Simulation summary

Formula & Case & Method & Remark & Shortest Cu-Cu distance within the cluster [Å] & Net Bader charge on the cluster [e] \\
\hline
3-atom Cu cluster on bare NiSi(010) (Pnma setting, b the shortest axis) & most stable isomer identified, with any surface reaction & r²SCAN+rVV10 & may include a change of the surface itself; it reacts with the surface, and a lower structure may well be missing; the thin slab distorts; the surface is metastable, as it has a lower form & 2.79 & -0.01 \\